saddle point for the gas-phase WF6 + CH3OH → W(CH3O)F5 + HF protonolysis reaction, on the singlet potential energy surface; ωB97X-D3(BJ); W-F distance (breaking bond) 2.25 Å; W-F Mayer bond order (breaking bond) 0.43; H-O distance (breaking bond) 1.30 Å; H-O Mayer bond order (breaking bond) 0.32; W-O distance (forming bond) 2.00 Å; W-O Mayer bond order (forming bond) 0.84
the transition state of the gas-phase silylation WOF4 + Si2H6 → WO(SiH3)F3 + SiH3F, singlet path; ωB97X-D3(BJ); W-F distance (breaking bond) 1.98 Å; W-F Mayer bond order (breaking bond) 0.70; Si-Si distance (breaking bond) 2.87 Å; Si-Si Mayer bond order (breaking bond) 0.26; W-Si distance (forming bond) 2.62 Å; W-Si Mayer bond order (forming bond) 0.71
gaseous WF(NH2)⁻, quartet, anion of: amidofluorotungsten; ωB97X-D3(BJ); W-F distance 1.969 Å; W-N distance 1.989 Å; F-W-N angle 180 degrees
bimolecular gas-phase abstraction step CH3 + WF6 → CH3F + WF5; ωB97X-D3(BJ); W-F distance (reacting bond in the first reactant) 1.84 Å; W-F Mayer bond order (reacting bond in the first reactant) 1.09; Hirshfeld charge on the W in the first reactant 0.99 e